Calculated properties

- amorphous InGaZnO4 with 6.9 OH per nm², surface O atom (bonded to H and In, and to Ga of the adsorbate; donating an H bond to O; 0.1 Å above the adsorbate-free surface's top heavy atom) beside reacted GaCl3 (split into Cl2Ga (on O) and Cl (on Zn)), coverage 0.86 per nm²: r²SCAN on r²SCAN+rVV10 geometries (remark: one small patch, and a learned potential made the glass; the surface is metastable, as it has a lower form; other products may be lower) Bader charge on O in the ground state -1.31 e, Bader charge on O in the core-hole state, including the charge of the hole -0.83 e